First-principles data

* Ni5Al3 (Pbam), (100) surface, 9.9 Å film: r2SCAN workfunction 4.4 eV
* (110)-oriented fcc ruthenium monohydride surface, 5.6 Å thick: r²SCAN+SOC workfunction 4.4 eV
* YMg2As2, thin (11-20)-oriented layer, ca. 11 Å thick, in the ordered crystal's own setting, outermost Mg sites occupied by In: PBEsol workfunction 3.8 eV
* (110)-oriented InAg4Sc5 surface (P4/mmm), 4.8 Å thick: HSE06 workfunction 3.7 eV
* CaNi4Sb2 (I4/mcm), (101) surface, 13.5 Å film: r2SCAN workfunction 3.9 eV
* PtAg2 (P2/m), (100) surface, 20.8 Å film: HSE06 workfunction 4.7 eV
* MnPdTe2 (R3m), sheet, 1 layer: LDA (remark: doubtful) workfunction 5.0 eV
* (11-20)-oriented PdCo surface (P-6m2), 4.0 Å thick: HSE06 (remark: doubtful) workfunction 4.3 eV
* NbVB (I4/mmm), (001) surface, 13.0 Å film: r2SCAN workfunction 3.6 eV
* (10-11)-oriented Ga8Ni6Mg surface (R-3), 11.2 Å thick: HSE06 workfunction 4.5 eV
* NbAu2Zn3 (P4/mmm), (101) surface, 5.5 Å film: PBEsol workfunction 4.5 eV
* VCo, thin (110)-oriented layer, thickness of about 10 Å, with substitution of the outermost Co by Fe: r2SCAN (remark: doubtful) workfunction 4.5 eV
* Ni2PdZr2, thin (100)-oriented layer, ca. 10 Å thick, in the ordered crystal's own setting, outermost Ni sites occupied by Cu: HSE06 workfunction 3.5 eV
* Zr2Mg, thin (10-11)-oriented layer, thickness of about 14 Å, with substitution of the outermost Mg by Cd: WC workfunction 3.5 eV
* Rh5Co (P-3m1), (10-10) surface, 6.9 Å film: HSE06 (remark: doubtful) workfunction 4.6 eV
* (11-20)-oriented Ni3Ba surface (R-3m), 6.1 Å thick: r2SCAN workfunction 2.9 eV
* Ir2ZnAl (Fm-3m), (110) surface, 8.5 Å film: optB88-vdW workfunction 4.9 eV
* (111)-oriented Sn2Cu surface (Fm-3m), 11.1 Å thick: r2SCAN workfunction 4.2 eV
* (010)-oriented Mo2WGe6 surface (Immm), 4.1 Å thick: PBEsol workfunction 4.5 eV
* (001)-oriented Nb2Ti surface (Cmcm), 9.5 Å thick: PBEsol workfunction 4.7 eV
* (110)-oriented TlLi surface (Pm-3m), 7.2 Å thick: mBEEF workfunction 3.9 eV
* indium(II) selenide, thin (001)-oriented layer, approximately 9 Å thick: LDA (remark: doubtful) workfunction 4.6 eV
* (110)-oriented BSi2P surface (I-42d), 12.3 Å thick: LDA workfunction 5.0 eV
* (101)-oriented PtRu2Ti3 surface (P4/mmm), 8.8 Å thick: HSE06 workfunction 3.6 eV
* (100)-oriented VTiC surface (I-4m2), 6.2 Å thick: HSE06 workfunction 3.8 eV
* (110)-oriented IrMnHf2 surface (P4/mmm), 11.2 Å thick: PBEsol workfunction 4.3 eV
* (010)-oriented Al2IrHf surface (Cmcm), 9.6 Å thick: r2SCAN workfunction 3.6 eV
* (001)-oriented FeV11 surface (Immm), 12.4 Å thick: r²SCAN+rVV10 workfunction 5.0 eV
* Zr3C (R-3m), (11-20) surface, 9.7 Å film: GAM workfunction 3.1 eV
* LuH2Br, point defect V(H) (q = 0) (10-fold site) in a sheet, 32 atoms/cell: r2SCAN (remark: doubtful) workfunction 4.0 eV
* (11-20)-oriented Pd2BaGe surface (R-3m), 13.1 Å thick: r2SCAN workfunction 3.0 eV
* VRuCoGa (P4mm), (110) surface, 8.4 Å film: MVS (remark: doubtful) workfunction 4.8 eV